Computed values

With HSE06 on r2SCAN geometries, we obtain for an O atom (neighbours Ga at 2.04 Å (which has 5 O), In at 2.09 Å (5 O), In at 2.19 Å (6 O), In at 2.32 Å (4 O); 2.78 Å from the defect) at an O vacancy (charge +1; the missing O was bonded to 1 In, 1 Ga and 1 Zn; nearest metals In at 2.0 Å, Zn at 2.0 Å, Ga at 2.6 Å, Ga at 3.2 Å and In at 3.8 Å) in amorphous InGaZnO4 (cooled at 3 K/ps) (remark: a learned potential made the glass; it may ionize in a larger cell; this form is never the stable one in HSE06) a spin-up minus spin-down s-electron count in the atomic PAW sphere of 0.007 electrons and a p-orbital spin population in the atom's PAW sphere of 0.029 electrons.